{"formula": "Ba3 In1 P4 W1", "sg": "P212121, No. 19", "xc": "r²SCAN", "density ρ [g/cm3]": 5.01, "ΔE vs. competing phases [meV atom⁻¹]": 142, "E_coh per atom [eV per atom]": 4.18, "electronic DOS g(EF) [per eV per atom]": 0.54}
{"formula": "CuNiHfO4", "sg": "Pc", "xc": "r²SCAN+U", "computed smallest direct band-gap energy Eg,dir [eV]": 1.00}
{"formula": "As2 Cu1 Fe1 Mg1", "sg": "P3m1, No. 156", "xc": "r²SCAN", "compression modulus [GPa]": 75}
{"formula": "Pd6 S6 Se2 V1", "sg": "R3, No. 146", "case": "double counting: fixed, bands: pbesol, kelvin: 600", "xc": "PBEsol+DMFT at 600 K with a fixed double counting, paramagnetic", "DMFT spectral gap in the paramagnetic state [eV]": 0.0, "DMFT mass enhancement": 1.83, "DMFT electronic specific heat coefficient per formula unit [mJ/(mol K²)]": 56.2, "largest long-time local moment (z component, paramagnetic DMFT) [Bohr magnetons]": 1.20, "maximum DMFT instantaneous local moment √⟨m_z²⟩ [Bohr magnetons]": 1.98}
{"formula": "B1 Co6", "sg": "P4/nbm, No. 125", "xc": "r²SCAN", "magnetization M [μ_B/atom]": 1.43}
{"formula": "ScRuMoO6", "sg": "P-421m", "xc": "r²SCAN", "cell volume per atom [Å^3/atom]": 11.2}
{"formula": "Hf1 K1 Te4 Ti1 Tl1", "sg": "P2/m, No. 10", "case": "double counting: fixed, bands: r2scan, kelvin: 600", "xc": "r²SCAN+DMFT at 600 K with a fixed double counting, paramagnetic", "DMFT spectral gap in the paramagnetic state [eV]": 0.0, "largest long-time local moment (z component, paramagnetic DMFT) [Bohr magnetons]": 1.87, "maximum DMFT instantaneous local moment √⟨m_z²⟩ [Bohr magnetons]": 2.12}
{"formula": "Ga1 O3 Ru1", "sg": "P2/c, No. 13", "xc": "r²SCAN", "formation energy from the elements [eV per atom]": -1.47}